Computed values

At the HSE06 level, a complex of one oxygen vacancy and 2 hydrogen atoms near the interface of Si4O5N2 on Si(001) (1.5 Å deep in a-Si4O5N2, measured from interface 1) (remark: one site in one model; its depth differs with its charge; this method missed its lab check) shows an isotropic Si-29 hyperfine coupling of the atom with the most spin (charge state +1) of -705.3 MHz.

At the HSE06 level, B_C–H complex near the SiO2/4H-SiC(11-20) interface (2.2 Å deep in the 4H-SiC, measured from interface 1) (remark: one site in one model; this method missed its lab check) shows an isotropic Si-29 hyperfine coupling of the atom with the most spin (charge state -1) of -485.9 MHz.